First-principles data

[HSE06] Ge2SnSiO8 (Pmmm, #47), -1% [001] uniaxial strain: theoretical minimum direct band gap = 3.650 eV
[HSE06] Na4GaCl5 (C2/m, #12), biaxially strained by +2% in the (001) plane, cell otherwise fixed: theoretical minimum direct band gap = 4.944 eV, E(ε) − E(0) = 2.504 meV/atom, average in-plane stress (σxx + σyy)/2 (tensile > 0) = 1.045 GPa